Nb grown pseudomorphically on Zr(0001) was studied in RPBE (remark: the same calculation in r2SCAN+rVV10 missed its lab check on wetting; the slab's magnetism may be an artefact), where its per-atom energy of deposited monolayer 1 relative to the unstrained bulk metal (negative if the film wets the substrate) equals 0.77 eV, its incremental formation energy per atom of layer 2 vs. unstrained bulk metal equals -0.07 eV, its incremental formation energy per atom of layer 3 vs. unstrained bulk metal equals 0.29 eV, its change in surface energy on adding the first monolayer, relative to the bulk metal equals 1.34 J m-2, its cohesive energy per atom of the first monolayer on the substrate, including film–substrate bonding, vs. free atoms (positive = bound) equals 5.62 eV and its subsurface burial energy of the first monolayer, per atom (negative if burial is favored) equals -0.42 eV.

Re grown pseudomorphically on Hf(0001) was studied in r²SCAN+rVV10 (remark: this method missed its lab check on wetting; the slab's magnetism may be an artefact), where its per-atom energy of deposited monolayer 1 relative to the unstrained bulk metal (negative if the film wets the substrate) equals 1.27 eV, its incremental formation energy per atom of layer 2 vs. unstrained bulk metal equals 0.71 eV, its incremental formation energy per atom of layer 3 vs. unstrained bulk metal equals 0.78 eV, its change in surface energy on adding the first monolayer, relative to the bulk metal equals 2.32 J m-2, its cohesive energy per atom of the first monolayer on the substrate, including film–substrate bonding, vs. free atoms (positive = bound) equals 6.69 eV and its subsurface burial energy of the first monolayer, per atom (negative if burial is favored) equals -1.03 eV.

pseudomorphic Au on Pd(111) was studied in rev-vdW-DF2 (remark: the same calculation in r2SCAN+rVV10 missed its lab check on wetting), where its per-atom energy of deposited monolayer 1 relative to the unstrained bulk metal (negative if the film wets the substrate) equals -0.33 eV, its incremental formation energy per atom of layer 2 vs. unstrained bulk metal equals -0.01 eV, its incremental formation energy per atom of layer 3 vs. unstrained bulk metal equals 0.07 eV, its change in surface energy on adding the first monolayer, relative to the bulk metal equals -0.80 J m-2, its cohesive energy per atom of the first monolayer on the substrate, including film–substrate bonding, vs. free atoms (positive = bound) equals 3.70 eV and its subsurface burial energy of the first monolayer, per atom (negative if burial is favored) equals 0.25 eV.

Rh grown pseudomorphically on Pd(100) was studied in r²SCAN+rVV10 (remark: this method missed its lab check on wetting; the slab's magnetism may be an artefact), where its per-atom energy of deposited monolayer 1 relative to the unstrained bulk metal (negative if the film wets the substrate) equals 0.54 eV, its change in surface energy on adding the first monolayer, relative to the bulk metal equals 1.13 J m-2, its cohesive energy per atom of the first monolayer on the substrate, including film–substrate bonding, vs. free atoms (positive = bound) equals 5.25 eV and its subsurface burial energy of the first monolayer, per atom (negative if burial is favored) equals -0.41 eV.

Within r²SCAN+rVV10, pseudomorphic Zn on Pd(111) (remark: this method missed its lab check on wetting; the slab's magnetism may be an artefact) is found to have a per-atom energy of deposited monolayer 1 relative to the unstrained bulk metal (negative if the film wets the substrate) of -0.76 eV, a change in surface energy on adding the first monolayer, relative to the bulk metal of -1.85 J m-2 and a cohesive energy per atom of the first monolayer on the substrate, including film–substrate bonding, vs. free atoms (positive = bound) of 2.44 eV.

epitaxial W lattice-matched in-plane to TiN(111), with a full layer of O at the positions of the next N atoms was studied in PBEsol (remark: the same calculation in r2SCAN+rVV10 missed its lab check on wetting; an idealized termination), where its per-atom energy of deposited monolayer 1 relative to the unstrained bulk metal (negative if the film wets the substrate) equals 2.58 eV, its incremental formation energy per atom of layer 2 vs. unstrained bulk metal equals -0.01 eV, its incremental formation energy per atom of layer 3 vs. unstrained bulk metal equals 0.68 eV, its change in surface energy on adding the first monolayer, relative to the bulk metal equals 5.34 J m-2 and its cohesive energy per atom of the first monolayer on the substrate, including film–substrate bonding, vs. free atoms (positive = bound) equals 6.57 eV.

W grown pseudomorphically on Ti(0001) was studied in r²SCAN+rVV10 (remark: this method missed its lab check on wetting; the slab's magnetism may be an artefact), where its per-atom energy of deposited monolayer 1 relative to the unstrained bulk metal (negative if the film wets the substrate) equals 0.90 eV, its incremental formation energy per atom of layer 2 vs. unstrained bulk metal equals 0.29 eV, its incremental formation energy per atom of layer 3 vs. unstrained bulk metal equals 0.42 eV, its change in surface energy on adding the first monolayer, relative to the bulk metal equals 1.94 J m-2, its cohesive energy per atom of the first monolayer on the substrate, including film–substrate bonding, vs. free atoms (positive = bound) equals 7.45 eV and its subsurface burial energy of the first monolayer, per atom (negative if burial is favored) equals -0.60 eV.

W grown pseudomorphically on Ir(111) was studied in rev-vdW-DF2 (remark: the same calculation in r2SCAN+rVV10 missed its lab check on wetting), where its per-atom energy of deposited monolayer 1 relative to the unstrained bulk metal (negative if the film wets the substrate) equals 0.15 eV, its incremental formation energy per atom of layer 2 vs. unstrained bulk metal equals 0.34 eV, its incremental formation energy per atom of layer 3 vs. unstrained bulk metal equals 0.44 eV, its change in surface energy on adding the first monolayer, relative to the bulk metal equals 0.37 J m-2, its cohesive energy per atom of the first monolayer on the substrate, including film–substrate bonding, vs. free atoms (positive = bound) equals 8.58 eV and its subsurface burial energy of the first monolayer, per atom (negative if burial is favored) equals -0.96 eV.

pseudomorphic Nb on W(110) was studied in PBEsol (remark: the same calculation in r2SCAN+rVV10 missed its lab check on wetting), where its per-atom energy of deposited monolayer 1 relative to the unstrained bulk metal (negative if the film wets the substrate) equals -0.58 eV, its incremental formation energy per atom of layer 2 vs. unstrained bulk metal equals -0.08 eV, its incremental formation energy per atom of layer 3 vs. unstrained bulk metal equals 0.03 eV, its change in surface energy on adding the first monolayer, relative to the bulk metal equals -1.31 J m-2 and its subsurface burial energy of the first monolayer, per atom (negative if burial is favored) equals 0.37 eV.

Within rev-vdW-DF2, Rh grown pseudomorphically on Nb(110) (remark: the same calculation in r2SCAN+rVV10 missed its lab check on wetting) is found to have a per-atom energy of deposited monolayer 1 relative to the unstrained bulk metal (negative if the film wets the substrate) of -0.51 eV, an incremental formation energy per atom of layer 2 vs. unstrained bulk metal of 0.67 eV, an incremental formation energy per atom of layer 3 vs. unstrained bulk metal of 0.23 eV, a change in surface energy on adding the first monolayer, relative to the bulk metal of -1.07 J m-2, a cohesive energy per atom of the first monolayer on the substrate, including film–substrate bonding, vs. free atoms (positive = bound) of 6.62 eV and a subsurface burial energy of the first monolayer, per atom (negative if burial is favored) of 0.21 eV.

pseudomorphic Os on Ir(100) was studied in r²SCAN+rVV10 (remark: this method missed its lab check on wetting), where its per-atom energy of deposited monolayer 1 relative to the unstrained bulk metal (negative if the film wets the substrate) equals 0.58 eV, its incremental formation energy per atom of layer 2 vs. unstrained bulk metal equals 0.02 eV, its incremental formation energy per atom of layer 3 vs. unstrained bulk metal equals 0.18 eV, its change in surface energy on adding the first monolayer, relative to the bulk metal equals 1.27 J m-2, its cohesive energy per atom of the first monolayer on the substrate, including film–substrate bonding, vs. free atoms (positive = bound) equals 7.98 eV and its subsurface burial energy of the first monolayer, per atom (negative if burial is favored) equals -0.66 eV.

an epitaxial Pb film lattice-matched in plane to the bare ZrN(100) substrate was studied in r²SCAN+rVV10 (remark: this method missed its lab check on wetting), where its per-atom energy of deposited monolayer 1 relative to the unstrained bulk metal (negative if the film wets the substrate) equals -0.02 eV, its incremental formation energy per atom of layer 2 vs. unstrained bulk metal equals -0.06 eV, its change in surface energy on adding the first monolayer, relative to the bulk metal equals -0.04 J m-2 and its cohesive energy per atom of the first monolayer on the substrate, including film–substrate bonding, vs. free atoms (positive = bound) equals 3.13 eV.

Within rev-vdW-DF2, Cu grown pseudomorphically on Fe(110) (remark: the same calculation in r2SCAN+rVV10 missed its lab check on wetting) is found to have a per-atom energy of deposited monolayer 1 relative to the unstrained bulk metal (negative if the film wets the substrate) of -0.18 eV, an incremental formation energy per atom of layer 2 vs. unstrained bulk metal of 0.00 eV, an incremental formation energy per atom of layer 3 vs. unstrained bulk metal of 0.04 eV, a change in surface energy on adding the first monolayer, relative to the bulk metal of -0.51 J m-2, a cohesive energy per atom of the first monolayer on the substrate, including film–substrate bonding, vs. free atoms (positive = bound) of 3.78 eV and a subsurface burial energy of the first monolayer, per atom (negative if burial is favored) of 0.54 eV.

pseudomorphic Ru on Mg(0001) was studied in rev-vdW-DF2 (remark: the same calculation in r2SCAN+rVV10 missed its lab check on wetting), where its per-atom energy of deposited monolayer 1 relative to the unstrained bulk metal (negative if the film wets the substrate) equals 2.17 eV, its incremental formation energy per atom of layer 2 vs. unstrained bulk metal equals 0.62 eV, its incremental formation energy per atom of layer 3 vs. unstrained bulk metal equals 0.70 eV, its change in surface energy on adding the first monolayer, relative to the bulk metal equals 3.94 J m-2, its cohesive energy per atom of the first monolayer on the substrate, including film–substrate bonding, vs. free atoms (positive = bound) equals 4.99 eV and its subsurface burial energy of the first monolayer, per atom (negative if burial is favored) equals -1.39 eV.

Within r²SCAN+rVV10, a niobium film strained to the in-plane lattice constant of bare cubic TaN(100) (remark: this method missed its lab check on wetting; depends on the slab's thickness, as the crystal is unstable; a soft, vacancy-free slab, unlike the real crystal; the slab's layers can slide, which moves energies by 0.2 eV) is found to have a per-atom energy of deposited monolayer 1 relative to the unstrained bulk metal (negative if the film wets the substrate) of 0.32 eV, an incremental formation energy per atom of layer 2 vs. unstrained bulk metal of 0.01 eV, a change in surface energy on adding the first monolayer, relative to the bulk metal of 0.53 J m-2 and a cohesive energy per atom of the first monolayer on the substrate, including film–substrate bonding, vs. free atoms (positive = bound) of 6.44 eV.

an epitaxial Nb film lattice-matched in plane to the bare TiN(100) substrate was studied in rev-vdW-DF2 (remark: the same calculation in r2SCAN+rVV10 missed its lab check on wetting), where its per-atom energy of deposited monolayer 1 relative to the unstrained bulk metal (negative if the film wets the substrate) equals 0.69 eV, its incremental formation energy per atom of layer 2 vs. unstrained bulk metal equals 0.18 eV, its incremental formation energy per atom of layer 3 vs. unstrained bulk metal equals 0.22 eV and its change in surface energy on adding the first monolayer, relative to the bulk metal equals 1.25 J m-2.

Within PBEsol, pseudomorphic Al on Ru(0001) (remark: the same calculation in r2SCAN+rVV10 missed its lab check on wetting) is found to have a per-atom energy of deposited monolayer 1 relative to the unstrained bulk metal (negative if the film wets the substrate) of -0.97 eV, an incremental formation energy per atom of layer 2 vs. unstrained bulk metal of -0.15 eV, an incremental formation energy per atom of layer 3 vs. unstrained bulk metal of 0.16 eV, a change in surface energy on adding the first monolayer, relative to the bulk metal of -2.48 J m-2, a cohesive energy per atom of the first monolayer on the substrate, including film–substrate bonding, vs. free atoms (positive = bound) of 4.78 eV and a subsurface burial energy of the first monolayer, per atom (negative if burial is favored) of 0.21 eV.

Re grown pseudomorphically on Cu(111) was studied in RPBE (remark: the same calculation in r2SCAN+rVV10 missed its lab check on wetting), where its per-atom energy of deposited monolayer 1 relative to the unstrained bulk metal (negative if the film wets the substrate) equals 1.03 eV, its incremental formation energy per atom of layer 2 vs. unstrained bulk metal equals 0.32 eV, its incremental formation energy per atom of layer 3 vs. unstrained bulk metal equals 0.42 eV, its change in surface energy on adding the first monolayer, relative to the bulk metal equals 2.82 J m-2, its cohesive energy per atom of the first monolayer on the substrate, including film–substrate bonding, vs. free atoms (positive = bound) equals 6.02 eV and its subsurface burial energy of the first monolayer, per atom (negative if burial is favored) equals -0.07 eV.

Co grown pseudomorphically on Pd(100) was studied in r²SCAN+rVV10 (remark: this method missed its lab check on wetting; the slab's magnetism may be an artefact; the reference is hcp Co, though this method puts fcc lower), where its per-atom energy of deposited monolayer 1 relative to the unstrained bulk metal (negative if the film wets the substrate) equals 0.29 eV, its incremental formation energy per atom of layer 2 vs. unstrained bulk metal equals 0.00 eV, its incremental formation energy per atom of layer 3 vs. unstrained bulk metal equals 0.05 eV and its change in surface energy on adding the first monolayer, relative to the bulk metal equals 0.61 J m-2.

Within rev-vdW-DF2, Mg grown pseudomorphically on V(100) (remark: the same calculation in r2SCAN+rVV10 missed its lab check on wetting) is found to have a per-atom energy of deposited monolayer 1 relative to the unstrained bulk metal (negative if the film wets the substrate) of -0.53 eV, an incremental formation energy per atom of layer 2 vs. unstrained bulk metal of 0.08 eV, an incremental formation energy per atom of layer 3 vs. unstrained bulk metal of 0.05 eV, a change in surface energy on adding the first monolayer, relative to the bulk metal of -0.95 J m-2, a cohesive energy per atom of the first monolayer on the substrate, including film–substrate bonding, vs. free atoms (positive = bound) of 1.90 eV and a subsurface burial energy of the first monolayer, per atom (negative if burial is favored) of 1.94 eV.

Within PBEsol, pseudomorphic Mo on Rh(110) (remark: the same calculation in r2SCAN+rVV10 missed its lab check on wetting) is found to have a per-atom energy of deposited monolayer 1 relative to the unstrained bulk metal (negative if the film wets the substrate) of 0.05 eV, an incremental formation energy per atom of layer 2 vs. unstrained bulk metal of 0.30 eV, an incremental formation energy per atom of layer 3 vs. unstrained bulk metal of 0.32 eV, a change in surface energy on adding the first monolayer, relative to the bulk metal of 0.07 J m-2, a cohesive energy per atom of the first monolayer on the substrate, including film–substrate bonding, vs. free atoms (positive = bound) of 7.07 eV and a subsurface burial energy of the first monolayer, per atom (negative if burial is favored) of -0.68 eV.

Ag grown pseudomorphically on Ir(100) was studied in rev-vdW-DF2 (remark: the same calculation in r2SCAN+rVV10 missed its lab check on wetting), where its per-atom energy of deposited monolayer 1 relative to the unstrained bulk metal (negative if the film wets the substrate) equals -0.50 eV, its incremental formation energy per atom of layer 2 vs. unstrained bulk metal equals 0.00 eV, its incremental formation energy per atom of layer 3 vs. unstrained bulk metal equals 0.04 eV, its change in surface energy on adding the first monolayer, relative to the bulk metal equals -1.08 J m-2, its cohesive energy per atom of the first monolayer on the substrate, including film–substrate bonding, vs. free atoms (positive = bound) equals 3.27 eV and its subsurface burial energy of the first monolayer, per atom (negative if burial is favored) equals 1.59 eV.

Within RPBE, pseudomorphic vanadium on the bare (0001) surface of θ-phase TaN terminated by tantalum (remark: the same calculation in r2SCAN+rVV10 missed its lab check on wetting) is found to have a per-atom energy of deposited monolayer 1 relative to the unstrained bulk metal (negative if the film wets the substrate) of 0.22 eV, an incremental formation energy per atom of layer 2 vs. unstrained bulk metal of -0.14 eV, an incremental formation energy per atom of layer 3 vs. unstrained bulk metal of 0.16 eV, a change in surface energy on adding the first monolayer, relative to the bulk metal of 0.47 J m-2 and a cohesive energy per atom of the first monolayer on the substrate, including film–substrate bonding, vs. free atoms (positive = bound) of 4.62 eV.

Cu grown pseudomorphically on Al(111) was studied in RPBE (remark: the same calculation in r2SCAN+rVV10 missed its lab check on wetting), where its per-atom energy of deposited monolayer 1 relative to the unstrained bulk metal (negative if the film wets the substrate) equals 0.07 eV, its incremental formation energy per atom of layer 2 vs. unstrained bulk metal equals 0.12 eV, its incremental formation energy per atom of layer 3 vs. unstrained bulk metal equals 0.14 eV, its change in surface energy on adding the first monolayer, relative to the bulk metal equals 0.15 J m-2, its cohesive energy per atom of the first monolayer on the substrate, including film–substrate bonding, vs. free atoms (positive = bound) equals 2.97 eV and its subsurface burial energy of the first monolayer, per atom (negative if burial is favored) equals -0.23 eV.